Computed values

Al3PAsSb (P3m1, #156) | DFT-PBEsol | polycrystalline shear modulus in the Voigt-Reuss-Hill approximation 36.33 GPa | VRH-averaged elastic modulus E 92.47 GPa | second-order elastic constant C11 121.9 GPa | second-order elastic constant C12 42.31 GPa | second-order elastic constant C13 36.56 GPa
ZrCoAs (P42/mmc, #131) | DFT-PBE | volumetric mass density 7.156 g/cm³ | mean nearest-neighbour distance 2.576 angstrom
MoSeTe, two-dimensional structure, +0.5% equibiaxial in-plane strain | Stillinger-Weber (force field) (remark: without LO-TO splitting) | maximum zone-center phonon frequency (no LO-TO splitting) 379 cm^-1
ordered GeHf0.5Zr0.5O3 (P4/mmm, #123) | DFT-PBEsol (remark: doubtful) | directional harmonic mean hole mass ⟨1/mh*⟩⁻¹ 1.587 m₀